DFT results

* Hf3HF11 (Ibam, No. 72): r2SCAN formation energy -3.65 eV per atom
* Co2CrO6 (C2/m, No. 12), compare: mixture: PBEsol volume in PBEsol 9.15 Å³ per atom, formation energy in PBEsol -1.347 eV per atom, largest moment on an atom in PBEsol 1.26 μB
* LiBH4 (P212121, No. 19): r2SCAN (remark: without LO-TO splitting) highest zone-center phonon frequency 2492 cm⁻¹
* Na3BAs2 (R-3c): r2SCAN+rVV10 volume 24.0 Å³ per atom
* ordered CrSeI0.5Cl0.5 (Pmm2, No. 25): r2SCAN+rVV10 density-of-states mass of the electrons 2.41 mₑ, electron mass in the lightest direction 0.21 mₑ, electron mass in the heaviest direction 14.95 mₑ, electrons' distance to the next band at their edge 0.27 eV, density-of-states mass of the holes 0.68 mₑ, hole mass in the lightest direction 0.26 mₑ
* YIO4 (P2/c, No. 13): HSE06 volume 13.2 Å³ per atom
* GeICl (P63mc, No. 186): r2SCAN+rVV10 volume 30.1 Å³ per atom
* InOBr (Pmmn, No. 59): r2SCAN+rVV10, averaged at 300 K mean hole mass 1.183 mₑ
* CsNaTiO3 (Cmcm): r2SCAN+rVV10 net magnetic moment 0.00 μB per atom
* LiLaO2 (P21/c, No. 14): HSE06 calculated band gap 5.19 eV
* NaBiF4 (P3, No. 143): at 0 K, r2SCAN largest clamped Pockels coefficient r 2.80 pm/V, clamped n³r in the best direction 14.2 pm/V, largest clamped n³r over the permittivity along the field 0.54 pm/V
* LiAu2P (I41/amd, No. 141): r2SCAN+rVV10 formation energy -0.39 eV per atom
* TiNiSiH (P-6m2): PBEsol formation energy -0.61 eV per atom
* MgIr2Al (Fm-3m, No. 225): r2SCAN phonon-limited resistivity at 300 K along the best direction in r2SCAN 2.11 μΩ cm, ratio of the highest to the lowest resistivity by direction in r2SCAN 1, phonon-limited resistivity at 77 K by Ziman's formula 0.33 μΩ cm, rise of the phonon-limited resistivity with temperature at 300 K in r2SCAN 0.372 % per K, Drude lifetime of the electrons at 300 K in r2SCAN 43.0 fs, plasma energy in r2SCAN 7.34 eV
* rutile TiO2: GW (G₀W₀@r2SCAN) calculated band gap 3.38 eV [expt.: band gap 3.02 eV (rutile, indirect)]
* YAgS2 (Fd-3m, No. 227): r2SCAN calculated least direct gap 2.56 eV
* CaP (Fm-3m, No. 225): PBEsol density 2.46 g/cm³, states at Fermi level 1.40 per eV per atom
* NaY2Po3 (P-3m1, No. 164): r2SCAN+rVV10 formation energy -1.25 eV per atom
* Na2BaMgP (P4/nmm, No. 129): r2SCAN+rVV10 density 2.43 g/cm³, energy above competing phases 58 meV/atom, cohesive energy 2.52 eV/atom, states at Fermi level 0.47 per eV per atom
* LiAsTe2 (Fd-3m): r2SCAN volume 25.6 Å³ per atom
* BaAuTlPb2 (I4mm): r2SCAN highest vibration at Γ, without the longitudinal shift 120 cm⁻¹, lowest optical vibration 21 cm⁻¹, frequency of Ba in step with its own copies 55 cm⁻¹
* BaMgBi2 (I4/mmm, No. 139): LDA density 7.52 g/cm³, states at Fermi level 0.21 per eV per atom
* ScCuSn (F-43m): phonons alone in PBEsol, at 300 K mean free path of electrons at 300 K 22.9 nm
* CuGa3P2S2 (Pmn21, No. 31), temperature: 300: Boltzmann equation in PET-MAD, on a structure that the potential relaxed and DFT didn't mean lattice thermal conductivity at 300 K by the Boltzmann equation in a learned potential 9.48 W/(m K), lattice thermal conductivity in its best direction at 300 K by the Boltzmann equation in a learned potential 9.92 W/(m K), lattice thermal conductivity in its worst direction at 300 K by the Boltzmann equation in a learned potential 8.84 W/(m K), ratio of the best direction's lattice thermal conductivity to the worst's at 300 K by the Boltzmann equation in a learned potential 1.12, mean lattice thermal conductivity with one isotope of each element at 300 K by the Boltzmann equation in a learned potential 9.54 W/(m K), mean width of the phonons, as a share of their frequency, at 300 K by the Boltzmann equation in a learned potential 2.1 %